Computed values

We ran ωB97M-V//r2SCAN+rVV10 on the ligand transfer F* + SiBr4 → Br* + SiFBr3, which hands Br to a top Al atom (originally bonded to 5 F) on α-AlF3(01-12) at its fivefold site (1.92 nm² cell) (remark: not checked against measurements) and found that its energy of the deepest minimum found relative to the separated reactants is -1.30 eV.
When the ligand transfer F* + Ga(CH3)3 → CH3* + GaF(CH3)2, which hands CH3 to a top Hf atom (originally bonded to 5 F and 1 O) on amorphous HfO₂ with 6.7 F/nm² (simulation cell with a 1.19 nm² cross-section parallel to the surface) is calculated with rev-vdW-DF2//r2SCAN+rVV10 (remark: not checked against measurements; one patch of a glass that a learned potential made; the surface is metastable, as it has a lower form), the energy of the deepest minimum found relative to the separated reactants is -0.98 eV and the reaction energy from the most strongly bound state found to the separated products is 1.89 eV.